DFT results

Pt$_{2}$NiZn (No. 139) was studied in DFT-PBEsol, where its near-Fermi-level density of states (DOS, window half-width ≈ 0.4 eV) equals 0.920 states/eV per atom, its spin polarisation in the vicinity of the Fermi level equals -37.18 % and its maximum site-projected spin moment equals 0.653 μB.
Sc substituting for V (next to 4 Se and 2 Te) in Mo2V2Se7Te (Cm) (1 in 4) was studied in r²SCAN+rVV10, where its near-Fermi-level density of states (DOS, window half-width ≈ 0.4 eV) equals 0.296 states/eV per atom, its spin polarisation in the vicinity of the Fermi level equals 40.17 %, its M$_{tot}$ per cell equals 3.33 μB and its maximum site-projected spin moment equals 1.400 μB.
Within DFT-HSE06, As substituting for Si (next to 3 Ni and 6 Ta) in TaNiSi (P-62m) (16.7% As) is found to have a near-Fermi-level density of states (DOS, window half-width ≈ 0.4 eV) of 0.441 states/eV per atom.
A neutral Al-on-Fe antisite in BaFeAl3 (Pm-3m) (35-atom cell) was studied in HSE12s, where its near-Fermi-level density of states (DOS, window half-width ≈ 0.4 eV) equals 0.254 states/eV per atom.
The point defect V$_{\mathrm{Ge}}^{0}$ in SrRh$_{6}$Ge$_{3}$Si (No. 187) (33-atom cell) was studied in DFT-PBEsol, where its near-Fermi-level density of states (DOS, window half-width ≈ 0.4 eV) equals 0.538 states/eV per atom.
Within AM05, Zr$_{6}$RuSe$_{2}$ (No. 189) is found to have a near-Fermi-level density of states (DOS, window half-width ≈ 0.4 eV) of 0.779 states/eV per atom.
A neutral Al vacancy (next to 8 Al and 2 Rh) in LaRhAl11 (P-1) (26-atom cell) was studied in DFT-PBEsol, where its near-Fermi-level density of states (DOS, window half-width ≈ 0.4 eV) equals 0.404 states/eV per atom.
Within DFT-HSE06, a neutral C vacancy (next to 4 Si) in WSi2C3 (P3m1) (24-atom cell) is found to have a near-Fermi-level density of states (DOS, window half-width ≈ 0.4 eV) of 0.238 states/eV per atom.
Ru substituting for Ir (site 1 of 4) in Ti2Ir9Co (P4/mmm) (1 in 36) was studied in DFT-PBEsol (remark: not the ground state), where its near-Fermi-level density of states (DOS, window half-width ≈ 0.4 eV) equals 0.862 states/eV per atom, its spin polarisation in the vicinity of the Fermi level equals 1.24 %, its M$_{tot}$ per cell equals 7.48 μB and its maximum site-projected spin moment equals 1.361 μB.
TiTaSn4 (I4/mcm) was studied in rev-vdW-DF2, where its near-Fermi-level density of states (DOS, window half-width ≈ 0.4 eV) equals 0.678 states/eV per atom.
The point defect V$_{\mathrm{Li}}^{0}$ (site 3 of 6) in Li$_{14}$MnCuO$_{9}$ (No. 143) (25-atom cell) was studied in DFT-PBEsol, where its near-Fermi-level density of states (DOS, window half-width ≈ 0.4 eV) equals 0.190 states/eV per atom and its maximum site-projected spin moment equals 2.379 μB.
Ge$_{2}$SbTe$_{3}$ (No. 11) was studied in rVV10, where its near-Fermi-level density of states (DOS, window half-width ≈ 0.4 eV) equals 0.293 states/eV per atom.